Calculations on InGa2B2N5 in No. 119 with PBEsol yield a static dielectric constant of 14.